DFT results

Formula	Symmetry	System	Functional	Result
tetragonal Ba2Mo2PO5	#123	-	r2SCAN	formation energy -2.13 eV/atom
Sc2YAlN4	P4mm	-	PET-OMat-S (machine-learned potential)	volume 11.9 Å³/atom
cubic MgMnF6	#225	90° spiral spin structure	PBEsol	mean distance to the nearest neighbour 1.823 Å
rhombohedral Co4Ga3Sn	#166	-	HSE06	net magnetic moment 0.47 μB/atom
orthorhombic Mn3Fe2Co2	#69	-	PBEsol+DMFT	largest lasting moment of a d shell in the paramagnet 3.344 μB; largest instantaneous moment of a d shell 3.556 μB
tetragonal Ta2Co3NiSi4	#115	-	PBEsol	Poisson's ratio (Hill average) 0.300; longitudinal speed of sound in a polycrystal 6.225 km/s; transverse speed of sound in a polycrystal 3.328 km/s; elastic Debye temperature 477.5 K
tetragonal Ti4AlN4	#87	-	PBEsol	volume 10.1 Å³/atom
Mo4Cu3	Fmmm	+3.6% uniaxial strain along [001], other dimensions held	HSE06	theoretical band gap 0.00 eV